Computed values

At the SCAN+rVV10 level, O8PbSn3 (Pm, monoclinic) shows a median optical transition energy of 7.617 eV.
At the LDA level, carbon diselenide (P42/mnm, tetragonal) (starting from the P41212 structure) (remark: doubtful: it includes the strain energy of another functional's geometry) shows a formation energy from the elements of 0.91 eV per atom.
At the PET-OMat-S (machine-learned potential) level, Co6HfSi6TaTi (Fmm2, orthorhombic) shows a G_VRH of 88.12 GPa, an E_VRH of 228.7 GPa, a Poisson's ratio from the Hill-averaged bulk and shear moduli of 0.297, a polycrystalline longitudinal sound velocity of 6.213 km s⁻¹, a transverse acoustic velocity vT in polycrystalline form of 3.336 km s⁻¹ and a ΘD (elastic) of 471.7 K.
According to r2SCAN+rVV10+SOC, HfTa2W8 (C2/m, monoclinic) (uniaxial strain ∥ [001]: +1.5%) has a DOS within ~0.4 eV of EF of 0.496 states/eV per atom.
According to LAK, Sn3Se2Te (P2/m) (remark: doubtful: it includes the strain energy of another functional's geometry) has a formation energy from the elements of -0.22 eV per atom.
According to vdW-DF-C09, AuNb3Ta2 (Cmmm, orthorhombic) has a computed energy gap of 0.00 eV.
According to SevenNet-0+D3(BJ) (machine-learned potential), HfNaO5P (C2/c, monoclinic) has a G_VRH of 41.49 GPa, an E_VRH of 105.8 GPa, a Poisson's ratio from the Hill-averaged bulk and shear moduli of 0.275, a polycrystalline longitudinal sound velocity of 5.100 km s⁻¹, a transverse acoustic velocity vT in polycrystalline form of 2.841 km s⁻¹ and a ΘD (elastic) of 404.6 K.
At the TASK level, RbAlP (C2/m) (-0.8% uniaxial strain along [010]) shows a mh* (harmonic average over directions) of 0.555 m0.